First-principles data

When GeF3 [R-3] is calculated with r2SCAN, the ΔEf is -2.42 eV atom⁻¹. When Co3IrGa4 [I4/mmm] is calculated with r2SCAN, the ΔEf is -0.25 eV atom⁻¹. We ran r2SCAN on Sc2ZrNi9 [P63/mmc] and found that its ΔEf is -0.40 eV atom⁻¹. When Tl9CeTe6 [I4/m] is calculated with r2SCAN+rVV10, the ΔEf is -0.58 eV atom⁻¹. When Ru2VTi [Fm-3m] is calculated with r2SCAN, the ΔEf is -0.55 eV atom⁻¹. When C14H17N3 [P-1] is calculated with r2SCAN+rVV10, the ΔEf is -0.04 eV atom⁻¹. We ran r2SCAN+rVV10 on C6H9Cl3N2O5Sn [P-1] and found that its ΔEf is -0.73 eV atom⁻¹. When PdN2F2 [C2/m] is calculated with r2SCAN+rVV10, the ΔEf is -0.75 eV atom⁻¹. When PrLaO2Te [I4mm] is calculated with r2SCAN, the ΔEf is -3.22 eV atom⁻¹. When AuCu II is calculated with r2SCAN, the ΔEf is -0.05 eV atom⁻¹. In the lab, AuCu (phase not stated) shows a formation enthalpy of -4.46 kcal/mol (298.15 K). We ran r2SCAN+U+rVV10 on Fe2K3Cl8 [P-1] and found that its ΔEf is -1.63 eV atom⁻¹. We ran r2SCAN on Al3VTi4 [Pmma] and found that its ΔEf is -0.36 eV atom⁻¹. When GaZnAg2 [P4/mmm] is calculated with r2SCAN, the ΔEf is 0.04 eV atom⁻¹. When Nb2BSb [P63/mmc] is calculated with r2SCAN, the ΔEf is -0.53 eV atom⁻¹. We ran r2SCAN on NbPd9In2 [P4/mmm] and found that its ΔEf is -0.51 eV atom⁻¹. We ran r2SCAN on Nd5Fe2B6 [R-3m] and found that its ΔEf is -0.35 eV atom⁻¹. We ran r2SCAN on Pd6Ni2Co [Fmmm] and found that its ΔEf is -0.02 eV atom⁻¹. We ran r2SCAN on RuAcLiH6 [P-6m2] and found that its ΔEf is -0.47 eV atom⁻¹. When Sr2Zn5Ge [Cmcm] is calculated with r2SCAN, the ΔEf is -0.33 eV atom⁻¹. When Al6Pd5Ca3 [Pmmn] is calculated with r2SCAN, the ΔEf is -0.76 eV atom⁻¹. When BiSn2Sb [R-3m] is calculated with r2SCAN+rVV10, the ΔEf is 0.03 eV atom⁻¹. When Ni6PdPt5 [Immm] is calculated with r2SCAN, the ΔEf is -0.10 eV atom⁻¹. We ran r2SCAN on Cu2DyGdO4 [P-3m1] and found that its ΔEf is -2.55 eV atom⁻¹. When Rb2Ag2GeS4 [C2/c] is calculated with r2SCAN+rVV10, the ΔEf is -0.80 eV atom⁻¹.